{"formula": "Cp adsorbed on Si-terminated HfSi(210) (axes b < c < a)", "xc": "optB88-vdW//rev-vdW-DF2", "remark": "the same calculation in rev-vdW-DF2 missed its lab check", "formation energy referenced to gas-phase CH4 and H2 [eV]": 4.35}
{"formula": "a regular Si-N bond near the interface of nitrided SiO2 on the polar faces of 4H-SiC", "case": "0.3 Å into the amorphous SiO2 from interface 1, the Si face, (0001), of 4H-SiC against nitrided SiO2, total charge 0, reaction: among the atoms of Si-N + HCl, a step that breaks Si-C and Cl-H and forms Si-Cl, Si-C and N-H", "xc": "r2SCAN+rVV10", "remark": "one path at one site in one model; a more direct path may be much lower; more than one step, with one saddle converged; the reactants have a lower arrangement; not checked against measurements", "barrier for the forward reaction [eV]": 0.35}
{"formula": "cyclo[CH2CH2CH2CHCH] adsorbed on Mo/N-terminated β-Mo2N(001)", "xc": "rev-vdW-DF2", "ΔZPE of adsorption [eV]": -0.04, "q_ads (Bader) [e]": -0.55, "work function shift on adsorption at 1 adsorbate per 1.08 nm² [eV]": -0.53, "highest-frequency harmonic mode of the adsorbate [cm⁻¹]": 3020}
{"formula": "Er/F co-substituted anatase TiO2 with 1 Er on the Ti sublattice and 1 F on the O sublattice per 16 f.u.", "case": "lowest arrangement found, stress-free, space group Pmm2, the ideal anatase cell's axes a ≤ b", "xc": "LDA", "remark": "the same calculation in PBEsol on the r2SCAN+rVV10 structure missed its lab check", "a-axis high-frequency permittivity ε∞": 6.34, "optical dielectric constant along the b axis": 6.58, "high-frequency dielectric constant along c": 5.96}
{"formula": "alpha-AlF3 (01-12), 6-fold coordinated site", "case": "ligand transfer F* + AlCl(CH3)2 → Cl* + AlF(CH3)2, which hands Cl to a top Al atom (originally bonded to 6 F; already with 2 Cl in place of as many F), 1.92 nm² cell", "xc": "RPBE//r2SCAN+rVV10", "remark": "not checked against measurements", "adsorption energy before reaction (negative if bound) [eV]": -0.98}
{"formula": "Mo3Si", "sg": "Pm-3n", "case": "sodium diffusion via vacancies, on Mo's site, paired with a vacancy of Mo", "xc": "PBEsol on r2SCAN geometries", "remark": "not checked against measurements", "Eb(solute–vacancy), with Eb > 0 for attraction [eV]": 1.06}
{"formula": "Si2N2O", "case": "recoiling N atom, sinoite structure, axes c < b < a, bonded to 3 Si, 200-atom cell at 0 K, kicked about 3° off [-100], 76° from pointing at a bonded neighbour, on a line that passes 0.2 Å from the N atom 3.9 Å ahead", "xc": "r2SCAN molecular dynamics", "maximum PKA displacement at a recoil energy of 11.9 eV [Å]": 1.63, "maximum PKA displacement at a recoil energy of 14.3 eV [Å]": 1.91, "maximum PKA displacement at a recoil energy of 17.2 eV [Å]": 2.72, "maximum PKA displacement at a recoil energy of 18.8 eV [Å]": 3.02, "maximum PKA displacement at a recoil energy of 20.6 eV [Å]": 3.15}
{"formula": "SiH2(NEt2)2 adsorbed on bare GaN(10-10)", "case": "coverage 0.55 per nm², intact", "xc": "ωB97M-V//r2SCAN+rVV10", "remark": "not checked against measurements; partly dissociated, with a bond stretched by over 18%", "ΔE_ads (negative means binding) [eV]": -4.04}
{"formula": "clean m-HfO2(-111)", "case": "C atom (in C11H10Co2O5; bonded to O and Co; one of 4 alike) of the adsorbed product of the step CCTBA → CO* + C11H10Co2O5* (CCTBA dissociates at its Co-C bond), coverage 0.76 per nm²", "xc": "r2SCAN ΔSCF on r2SCAN+rVV10 geometries", "remark": "not checked against measurements; the product may have lower forms; less sure, as electrons probably drifted into a level that the hole pulls down", "core-level C 1s binding-energy shift (relative to C bonded to O and Co in gaseous CCTBA, a mean over 6 such atoms) [eV]": -0.63, "final-state (screening) part of the C 1s shift (relative to C bonded to O and Co in gaseous CCTBA, a mean over 6 such atoms) [eV]": -1.01}
{"formula": "gaseous RuCpH", "case": "name: (cyclopentadienyl)hydridoruthenium", "xc": "binary-encounter-Bethe (BEB) theory on G0W0 levels//ωB97X-D3(BJ)", "remark": "not checked against measurements", "⟨σ_ion v⟩ for Maxwellian electrons at kT_e = 2 eV [m³/s]": 1.5e-15, "⟨σ_ion v⟩ for Maxwellian electrons at kT_e = 3 eV [m³/s]": 8.3e-15, "⟨σ_ion v⟩ for Maxwellian electrons at kT_e = 5 eV [m³/s]": 4e-14, "⟨σ_ion v⟩ for Maxwellian electrons at kT_e = 10 eV [m³/s]": 1.6e-13}
{"formula": "hydroxylated α-cristobalite SiO2(101) (single silanols, 4.9 OH/nm²)", "case": "band of the Si-O stretch of OH bonded to Si (the higher in wavenumber of 2 such; one mode per cell) at the reacting site after the step O-SiH3* + H2O → O-SiH2(OH)* + H2 (earlier: SiH3(NiPr2) binds at O-H and loses NiPr2 as HNiPr2), 1.6 nm² cell", "xc": "PBEsol", "remark": "not checked against measurements; the product may have lower forms", "IR intensity per cell with the field normal to the surface [km/mol]": 61}
{"formula": "amorphous indium-zinc oxide (5:1 In:Zn)", "case": "In atom (bonded to 6 O; 2.99 Å from the defect) at an O vacancy holding one H (charge -1; as H on metal; the missing O was bonded to 4 In; nearest metals In at 1.7 Å, In at 2.4 Å, In at 2.4 Å, In at 2.8 Å and Zn at 3.4 Å)", "xc": "r2SCAN", "remark": "not checked against measurements; a learned potential made the glass; metals trap two of the electrons, and in HSE06 such forms are almost never as stable as charge +1; without the cell's charged background, about 0.2 eV higher per unit of positive charge; with the core hole its sign may differ", "initial-state ΔBE(In 1s) vs. the In mean in the defect-free film [eV]": 0.04, "In 1s binding energy shift in the initial-state approximation, relative to the same atom without the defect [eV]": -0.17}
{"formula": "amorphous indium-zinc oxide (1:3 In:Zn)", "case": "Zn atom (bonded to 4 O; 2.35 Å from the defect) at interstitial H (charge -1; as a hydroxyl; nearest metals Zn at 2.3 Å, Zn at 2.4 Å, Zn at 2.4 Å, In at 2.7 Å and Zn at 2.8 Å)", "xc": "r2SCAN", "remark": "not checked against measurements; a learned potential made the glass; it may ionize in a larger cell; metals trap two of the electrons, and in HSE06 such forms are almost never as stable as charge +1; includes a lasting rearrangement of the glass; without the cell's charged background, about 0.2 eV higher per unit of positive charge; with the core hole its sign may differ", "initial-state ΔBE(Zn 1s) vs. the Zn mean in the defect-free film [eV]": 0.01, "Zn 1s binding energy shift in the initial-state approximation, relative to the same atom without the defect [eV]": 0.32}
{"formula": "clean GaAs (110)", "case": "reaction Al(CH3)3(g) → Al(CH3)2* + CH3* (dissociative adsorption; Al(CH3)2 goes to the Ga atom and CH3 to the As atom) at two top atoms that face each other across a trough (bare Ga and bare As), 1.35 nm² cell", "xc": "r2SCAN+rVV10", "remark": "not checked against measurements", "adsorption energy before reaction (negative if bound) [eV]": -1.23, "reaction energy relative to the separated reactants [eV]": -0.01}
{"formula": "gas-phase ligand-exchange reaction ZrCl4 + Zn(C2H5)2 → Zr(C2H5)Cl3 + Zn(C2H5)Cl", "xc": "ωB97M-V//ωB97X-D3(BJ)", "remark": "not checked against measurements", "free enthalpy of reaction ΔrG at 100 °C and 1 bar [kJ/mol]": 10.4, "free enthalpy of reaction ΔrG at 200 °C and 1 bar [kJ/mol]": 8.7, "free enthalpy of reaction ΔrG at 300 °C and 1 bar [kJ/mol]": 7.0, "free enthalpy of reaction ΔrG at 400 °C and 1 bar [kJ/mol]": 5.2}
{"formula": "2-atom Zn cluster on a free-standing MoS2 monolayer with 1/16 of the top-layer S atoms removed", "case": "lowest form found, unreacted with the surface", "xc": "PBEsol", "remark": "the same calculation in r2SCAN+rVV10 missed its lab check; each separated part has a vacancy of its own; the flat form isn't level", "energy per atom to break the cluster up completely into isolated adatoms on the surface [eV]": 0.00, "energy required to detach a single atom from the cluster onto the bare surface as an isolated adatom [eV]": -0.01}